Within ωB97M-V//ωB97X-D3(BJ), the reactant complex of the gas-phase addition WOCl4 + CH3OH → W(CH3O)(OH)Cl4 (singlet) (remark: not checked against measurements) is found to have an enthalpy at 298 K relative to the separated reactants of -75.5 kJ/mol.
Within PW6B95-D3(BJ)//ωB97X-D3(BJ), the product complex of the gas-phase reaction NH3 + Si(OH)3(Si(OH)3) → SiH(OH)3 + Si(OH)3(NH2) (singlet; second reactant: a molecular model of an oxygen vacancy, which is an Si-Si bond; surface modeled: silica) (remark: not checked against measurements) is found to have an enthalpy at 298 K relative to the separated reactants of -130.9 kJ/mol.
the reactant complex of the gas-phase insertion Pt(CH3)3Cp + SiH2 → Pt(SiH2CH3)(CH3)2Cp (multiplicity = 1) was studied in PW6B95-D3(BJ)//ωB97X-D3(BJ) (remark: not checked against measurements), where its enthalpy at 298 K relative to the separated reactants equals -35.5 kJ/mol.
the reactant adduct of the vapor-phase abstraction step TiI4 + CH3 → TiI3 + CH3I (2S+1 = 2) was studied in r²SCAN-D4//ωB97X-D3(BJ) (remark: not checked against measurements), where its enthalpy at 298 K relative to the separated reactants equals 2.6 kJ/mol.
the gas-phase GeCl4 + AlH(CH3)2 ligand-exchange product complex before dissociation into GeHCl3 and Al(CH3)2Cl (multiplicity = 1) was studied in ωB97M-V//ωB97X-D3(BJ) (remark: not checked against measurements), where its enthalpy at 298 K relative to the separated reactants equals -148.1 kJ/mol.
Within PW6B95-D3(BJ)//ωB97X-D3(BJ), the encounter complex in the gas-phase protolytic reaction of ScBr3 with HCOOH yielding Sc(HCOO)Br2 and HBr (multiplicity = 1) (remark: not checked against measurements) is found to have an enthalpy at 298 K relative to the separated reactants of -146.4 kJ/mol.
the encounter complex in the gas-phase protolytic reaction of BBr3 with HCOOH yielding BBr2OCHO and HBr (multiplicity = 1) was studied in r²SCAN-D4//ωB97X-D3(BJ) (remark: not checked against measurements), where its enthalpy at 298 K relative to the separated reactants equals -46.6 kJ/mol.
Within PW6B95-D3(BJ)//ωB97X-D3(BJ), the product complex of the gas-phase protolysis Ru(EtCp)2 + HCl → Ru(EtCp)Cl + EtCpH (singlet; EtCpH: 1-ethylcyclopentadiene) (remark: not checked against measurements) is found to have an enthalpy at 298 K relative to the separated reactants of 33.2 kJ/mol.
the product complex of the gas-phase ligand exchange GeCl4 + Al(N(CH3)2)3 → GeCl3N(CH3)2 + Al(N(CH3)2)2Cl (singlet) was studied in PBE0-D3(BJ)//ωB97X-D3(BJ) (remark: not checked against measurements), where its enthalpy at 298 K relative to the separated reactants equals -167.7 kJ/mol.
the product complex of the gas-phase reaction Al(CH3CH(CH3)O)(CH3)2 + Si(OH)2(OSiH3)2 → Al(OSi(OH)(OSiH3)2)(CH3)2 + CH3CH(CH3)OH (singlet; second reactant: a molecular model of a geminal silanol; surface modeled: silica) was studied in PW6B95-D3(BJ)//ωB97X-D3(BJ) (remark: not checked against measurements), where its enthalpy at 298 K relative to the separated reactants equals -154.0 kJ/mol.
the encounter complex for gas-phase conversion of MoO2F2 and BH3 into MoH(O)2F and BH2F by ligand exchange (multiplicity = 1) was studied in r²SCAN-D4//ωB97X-D3(BJ) (remark: not checked against measurements), where its enthalpy at 298 K relative to the separated reactants equals -95.8 kJ/mol.
the product complex of the gas-phase protolysis Rh(cod)Cp + HI → Rh(cod)I + CpH (singlet; cod: 1,5-cyclooctadiene) was studied in r²SCAN-D4//ωB97X-D3(BJ) (remark: not checked against measurements), where its enthalpy at 298 K relative to the separated reactants equals -35.3 kJ/mol.
Within r²SCAN-D4//ωB97X-D3(BJ), the reactant complex of the gas-phase ligand exchange Ru(C2H5)Cp(CO)2 + Al(CH3)2Cl → RuCpCl(CO)2 + Al(C2H5)(CH3)2 (multiplicity = 1) (remark: not checked against measurements) is found to have an enthalpy at 298 K relative to the separated reactants of -50.6 kJ/mol.
Within r²SCAN-D4//ωB97X-D3(BJ), an intermediate of the gas-phase ligand exchange MoCl5 + BH3 → MoHCl4 + BH2Cl (doublet, with both the old and the new bonds) (remark: not checked against measurements) is found to have an enthalpy at 298 K relative to the separated reactants of -88.3 kJ/mol.
the reactant-side complex (gas-phase insertion, AlF3 + SiCl2 → Al(SiCl2F)F2) (multiplicity = 1) was studied in r²SCAN-D4//ωB97X-D3(BJ) (remark: not checked against measurements), where its enthalpy at 298 K relative to the separated reactants equals -121.3 kJ/mol.
Within PW6B95-D3(BJ)//ωB97X-D3(BJ), the reactant complex of the gas-phase reaction Ru(chd)(CO)2 + HOSiH2OSiH2OH → RuH(OSiH2OSiH2OH)(chd)(CO)2 (singlet; second reactant: a molecular model of a pair of neighbouring silanols; surface modeled: silica; chd: 1,3-cyclohexadiene) (remark: not checked against measurements) is found to have an enthalpy at 298 K relative to the separated reactants of -112.2 kJ/mol.
Within PBE0-D3(BJ)//ωB97X-D3(BJ), the product complex of the gas-phase ligand exchange Ru(Me-amd)2(CO)2 + BH3 → RuH(Me-amd)(CO)2 + BH2N(C(CH3)(NCH3))(CH3) (singlet; Me-amd: N,N'-dimethylacetamidinate) (remark: not checked against measurements) is found to have an enthalpy at 298 K relative to the separated reactants of -315.8 kJ/mol.
Within PW6B95-D3(BJ)//ωB97X-D3(BJ), the product complex of the gas-phase abstraction TaCl5 + SiH3 → TaCl4 + SiH3Cl (doublet) (remark: not checked against measurements; strong spin-orbit coupling is left out) is found to have an enthalpy at 298 K relative to the separated reactants of -121.0 kJ/mol.
the reactant complex of the gas-phase reaction Ru(chd)(CO)2 + Si(NH2)(OSiH3)3 → RuH(NHSi(OSiH3)3)(chd)(CO)2 (singlet; second reactant: a molecular model of an amino group on oxide; surface modeled: silicon oxynitride; chd: 1,3-cyclohexadiene) was studied in PW6B95-D3(BJ)//ωB97X-D3(BJ) (remark: not checked against measurements), where its enthalpy at 298 K relative to the separated reactants equals -117.9 kJ/mol.
the encounter complex in the gas-phase protolytic reaction of InCl3 with N2H4 yielding In(NH2NH)Cl2 and HCl (multiplicity = 1) was studied in r²SCAN-D4//ωB97X-D3(BJ) (remark: not checked against measurements), where its enthalpy at 298 K relative to the separated reactants equals -127.2 kJ/mol.
Within r²SCAN-D4//ωB97X-D3(BJ), the encounter complex for gas-phase conversion of MoOCl3 and Al(CH3)3 into MoO(CH3)Cl2 and Al(CH3)2Cl by ligand exchange (2S+1 = 2) (remark: not checked against measurements) is found to have an enthalpy at 298 K relative to the separated reactants of -98.5 kJ/mol.
Within ωB97M-V//ωB97X-D3(BJ), an intermediate formed when MoOCl3 undergoes gas-phase ligand exchange with AlI3 to yield MoOCl2I and AlClI2 (doublet, with both the old and the new bonds) (remark: not checked against measurements) is found to have an enthalpy at 298 K relative to the separated reactants of -116.3 kJ/mol.
Within ωB97M-V//ωB97X-D3(BJ), the post-reaction complex of the abstraction CoCl2 + SiH3 → CoCl + SiH3Cl in the gas phase (2S+1 = 3) (remark: not checked against measurements) is found to have an enthalpy at 298 K relative to the separated reactants of -176.2 kJ/mol.
the reactant complex of the gas-phase oxidative addition RhCl(PF3)2 + Si2H6 → Rh(SiH3)2Cl(PF3)2 (singlet) was studied in r²SCAN-D4//ωB97X-D3(BJ) (remark: not checked against measurements), where its enthalpy at 298 K relative to the separated reactants equals -95.9 kJ/mol.